DFT results

rev-vdW-DF2 gives the reaction Mo(HBr)(NH2)* → Mo(NH2)* + HBr* on Mo/N-terminated β-Mo2N(001) a Mo-Br distance in the transition state (breaking bond) of 3.38 Å, a magnitude of the transition state's imaginary frequency (rigid slab) of 48 cm-1, a net Bader charge on the adsorbate in the transition state of -0.16 e and a zero-point correction to the forward barrier of 0.00 eV. rev-vdW-DF2 gives MoOBr* dissociation to MoO* + Br* over the hexagonal MoSi2(10-11) surface with Si termination (remark: the surface itself rearranges) a Mo-Br distance in the transition state (breaking bond) of 2.98 Å, a magnitude of the transition state's imaginary frequency (rigid slab) of 45 cm-1, a net Bader charge on the adsorbate in the transition state of -1.17 e and a zero-point correction to the forward barrier of -0.01 eV. rev-vdW-DF2 predicts that *MoOBr → *MoO + *Br over Mo(110) has a Mo-Br distance in the transition state (breaking bond) of 3.33 Å, a magnitude of the transition state's imaginary frequency (rigid slab) of 54 cm-1, a net Bader charge on the adsorbate in the transition state of -1.31 e and a zero-point correction to the forward barrier of -0.01 eV.